α-quartz silicon(IV) oxide, B-F pair (BSi–FO), charge -1, spin 1/2, about C1 symmetry, nucleus: O with 2 Si at 1.60 to 1.65 Å, 1.65 Å from the atom with the most spin, the lower in isotropic coupling's size of 2 such; hybrid DFT (HSE06) (remark: this charge is never the stable one); principal component of A(¹⁷O) with the smallest absolute value -44.7 MHz; intermediate-magnitude principal value of the ¹⁷O hyperfine tensor -45.4 MHz; ¹⁷O principal hyperfine coupling constant (largest in magnitude) -63.6 MHz; core-polarization contribution to the ¹⁷O isotropic hyperfine coupling constant 3.81 MHz
alpha-aluminum(III) oxide [R-3c], Mg-for-Al substitution (MgAl), charge +1, spin 1, about C1 symmetry, nucleus: O with 3 Al at 1.87 to 2.05 Å and 1 Mg at 2.36 Å, with the most spin; hybrid DFT (HSE06); principal component of A(¹⁷O) with the smallest absolute value 31.5 MHz; intermediate-magnitude principal value of the ¹⁷O hyperfine tensor 31.6 MHz; ¹⁷O principal hyperfine coupling constant (largest in magnitude) -138 MHz; core-polarization contribution to the ¹⁷O isotropic hyperfine coupling constant 47.6 MHz
HfZrO4 (hafnium zirconate) [Pc], oxygen divacancy (VO–VO), polar orthorhombic phase, Hf and Zr in alternate (001) planes, charge +1, spin 1/2, on the O site with 1 Hf and 2 Zr at a mean 2.11 Å and the O site with 2 Hf and 2 Zr at a mean 2.19 Å, about C1 symmetry, nucleus: O with 2 Zr at 2.14 to 2.15 Å and 2 Hf at 2.15 to 2.29 Å, 2.14 Å from the atom with the most spin; hybrid DFT (HSE06); principal component of A(¹⁷O) with the smallest absolute value -10.4 MHz; intermediate-magnitude principal value of the ¹⁷O hyperfine tensor -10.4 MHz; ¹⁷O principal hyperfine coupling constant (largest in magnitude) -16.2 MHz; core-polarization contribution to the ¹⁷O isotropic hyperfine coupling constant 1.31 MHz
InGaZnO4 (indium gallium zinc oxide) [P2/m], Mg-Zn pair (MgZn–ZnGa), Ga and Zn ordered in rows, charge 0, spin 1/2, about C1 symmetry, nucleus: O with 1 Ga at 1.94 Å, 1 Mg at 2.04 Å and 1 Zn at 2.08 Å, with the most spin; hybrid DFT (HSE06); principal component of A(¹⁷O) with the smallest absolute value 67.6 MHz; intermediate-magnitude principal value of the ¹⁷O hyperfine tensor 69.3 MHz; ¹⁷O principal hyperfine coupling constant (largest in magnitude) -290 MHz; core-polarization contribution to the ¹⁷O isotropic hyperfine coupling constant 102 MHz
beta-Ga2O3 [C2/m], interstitial O next to interstitial O, charge +1, spin 1/2, about C1 symmetry, nucleus: O with 1 O at 1.43 Å and 1 Ga at 1.86 Å, part of the defect, 2.53 Å from the atom with the most spin; hybrid DFT (HSE06) (remark: this charge is never the stable one); principal component of A(¹⁷O) with the smallest absolute value 1.32 MHz; intermediate-magnitude principal value of the ¹⁷O hyperfine tensor 1.46 MHz; ¹⁷O principal hyperfine coupling constant (largest in magnitude) -3.78 MHz; core-polarization contribution to the ¹⁷O isotropic hyperfine coupling constant 1.04 MHz
monoclinic hafnium(IV) oxide, Cr-for-Hf substitution (CrHf), charge -1, spin 3/2, about C1 symmetry, nucleus: O with 1 Cr at 2.04 Å and 2 Hf at 2.05 to 2.12 Å, 2.04 Å from the atom with the most spin; hybrid DFT (HSE06); principal component of A(¹⁷O) with the smallest absolute value 1.87 MHz; intermediate-magnitude principal value of the ¹⁷O hyperfine tensor 3.11 MHz; ¹⁷O principal hyperfine coupling constant (largest in magnitude) 6.33 MHz; core-polarization contribution to the ¹⁷O isotropic hyperfine coupling constant -0.24 MHz
tetragonal SrTiO3 [I4/mcm], Cu on Ti's site, charge -2, spin 1/2, about C1 symmetry, nucleus: O with 2 Ti at 1.93 to 2.03 Å and 2 Sr at 2.67 to 2.69 Å, 5.86 Å from the atom with the most spin; hybrid DFT (HSE06) (remark: some of the distortion may be the host's own); principal component of A(¹⁷O) with the smallest absolute value -2.19 MHz; intermediate-magnitude principal value of the ¹⁷O hyperfine tensor -2.23 MHz; ¹⁷O principal hyperfine coupling constant (largest in magnitude) -3.78 MHz; core-polarization contribution to the ¹⁷O isotropic hyperfine coupling constant 0.37 MHz
baddeleyite (zirconium(IV) oxide), Si-for-Zr substitution (SiZr), charge -1, spin 1/2, about C1 symmetry, nucleus: O with 3 Zr at 2.06 to 2.17 Å, 2.82 Å from the atom with the most spin; hybrid DFT (HSE06); principal component of A(¹⁷O) with the smallest absolute value -23.2 MHz; intermediate-magnitude principal value of the ¹⁷O hyperfine tensor -23.4 MHz; ¹⁷O principal hyperfine coupling constant (largest in magnitude) -30.4 MHz; core-polarization contribution to the ¹⁷O isotropic hyperfine coupling constant 1.24 MHz
α-quartz germanium(IV) oxide, N-for-O substitution (NO), charge 0, spin 1/2, about C1 symmetry, nucleus: O with 2 Ge at 1.74 Å, 2.85 Å from the atom with the most spin; hybrid DFT (HSE06); principal component of A(¹⁷O) with the smallest absolute value -1.96 MHz; intermediate-magnitude principal value of the ¹⁷O hyperfine tensor -2.27 MHz; ¹⁷O principal hyperfine coupling constant (largest in magnitude) -5.09 MHz; core-polarization contribution to the ¹⁷O isotropic hyperfine coupling constant 0.27 MHz
wurtzite zinc monoxide [P63mc], Ni-for-Zn substitution (NiZn), charge +1, spin 3/2, about C3v symmetry, nucleus: O with 4 Zn at 1.96 to 1.98 Å, 4.94 Å from the atom with the most spin, mean of 3 alike; hybrid DFT (HSE06); principal component of A(¹⁷O) with the smallest absolute value -0.10 MHz; intermediate-magnitude principal value of the ¹⁷O hyperfine tensor -0.11 MHz; ¹⁷O principal hyperfine coupling constant (largest in magnitude) -1.04 MHz; core-polarization contribution to the ¹⁷O isotropic hyperfine coupling constant 0.19 MHz
anatase (titanium(IV) oxide), Fe-for-Ti substitution (FeTi), charge +2, spin 2, about Cs symmetry, nucleus: O with 1 Fe at 1.78 Å and 2 Ti at 2.03 to 2.06 Å, 1.78 Å from the atom with the most spin; hybrid DFT (HSE06) (remark: a lower, rearranged state exists); principal component of A(¹⁷O) with the smallest absolute value -7.00 MHz; intermediate-magnitude principal value of the ¹⁷O hyperfine tensor -10.3 MHz; ¹⁷O principal hyperfine coupling constant (largest in magnitude) 10.8 MHz; core-polarization contribution to the ¹⁷O isotropic hyperfine coupling constant 0.91 MHz